ordered MnSe0.5S0.5 (Pmma, orthorhombic)
functional: DFT-r2SCAN
net spin moment: 0.0 μB per atom

GeIn2Ti (P21/c, monoclinic)
functional: DFT-r2SCAN
net spin moment: 0.0 μB per atom

O6Ti2U (C2/m, monoclinic)
functional: r2SCAN+U
remark: the magnetic order is undecided
net spin moment: 0.2 μB per atom

HfRu2Te6 (Pm)
functional: r2SCAN+rVV10
net spin moment: 0.0 μB per atom

CoFe3Nd2Si4 (P4/nmm, tetragonal)
functional: DFT-r2SCAN
remark: 4f moments left out; the magnetic order is undecided
net spin moment: 0.8 μB per atom

NiS (Pmma, orthorhombic)
functional: r2SCAN+rVV10
net spin moment: 0.0 μB per atom

Ba2O6TaTi (P4/mmm, tetragonal)
functional: DFT-r2SCAN
net spin moment: 0.0 μB per atom

In2O6RuSr (P21/c, monoclinic)
functional: DFT-r2SCAN
remark: the magnetic order is undecided
net spin moment: 0.1 μB per atom

Sc2Be2C2S (P63/mmc)
functional: DFT-r2SCAN
net spin moment: 0.0 μB per atom

Fe2(S2)(SO4)2·22H2O (P-1, triclinic)
functional: r2SCAN+rVV10
net spin moment: 0.0 μB per atom

CsIO3 (R3m, rhombohedral)
functional: r2SCANh
net spin moment: 0.0 μB per atom

O4PtSi (Pnc2, orthorhombic)
functional: DFT-r2SCAN
net spin moment: 0.0 μB per atom

AlB3Mo2O9 (C2/c, monoclinic)
functional: r2SCAN+U
net spin moment: 0.0 μB per atom

Co4Fe3 (R-3, rhombohedral)
functional: DFT-r2SCAN
net spin moment: 2.3 μB per atom

Nb2PdSn2 (Imma)
functional: DFT-r2SCAN
net spin moment: 0.0 μB per atom

Cu2Ge2Zn (P-3m1, trigonal)
functional: DFT-r2SCAN
net spin moment: 0.0 μB per atom

Ba3O6W (P21/c, monoclinic)
functional: DFT-r2SCAN
net spin moment: 0.0 μB per atom

ZnCo3S8 (P63/mmc)
functional: DFT-r2SCAN
net spin moment: 0.2 μB per atom

Cu2O4Si (P42/mcm, tetragonal)
functional: r2SCAN+U
net spin moment: 0.0 μB per atom

Cr2Ge3Sn2Ti4 (Ibam, orthorhombic)
functional: DFT-r2SCAN
net spin moment: 0.0 μB per atom

Ba2Nb2O5 (P4/mmm, tetragonal)
functional: DFT-r2SCAN
net spin moment: 0.0 μB per atom

Co3In2RhTi2 (Pn-3m, cubic)
functional: DFT-PBEsol
remark: the magnetic order is undecided
net spin moment: 0.3 μB per atom

Ge2La3Nb2 (P4/nmm, tetragonal)
functional: DFT-r2SCAN
remark: the magnetic order is undecided
net spin moment: 0.2 μB per atom

MnFe3In3GaO12 (Cmcm)
functional: r2SCAN+U
net spin moment: 0.0 μB per atom

Ni3O4Zn (R3m, rhombohedral)
functional: r2SCAN+U
net spin moment: 0.0 μB per atom

Au2Cu2Mn4N (I4/mmm, tetragonal)
functional: DFT-r2SCAN
net spin moment: 0.0 μB per atom

HfZr2C (R-3m)
functional: DFT-r2SCAN
net spin moment: 0.0 μB per atom

CrF8V (Cmcm, orthorhombic)
functional: r2SCAN+U+rVV10
remark: the magnetic order is undecided
net spin moment: 0.3 μB per atom

BeHMnO5Si (P21/c, monoclinic)
functional: DFT-r2SCAN
net spin moment: 0.0 μB per atom

Cs2F5La (Pnma, orthorhombic)
functional: DFT-r2SCAN
net spin moment: 0.0 μB per atom

Ge3In2Sb2 (Pm, monoclinic)
functional: r2SCAN+rVV10
net spin moment: 0.0 μB per atom

Mo2S5 (P1, triclinic)
functional: DFT-r2SCAN
net spin moment: 0.0 μB per atom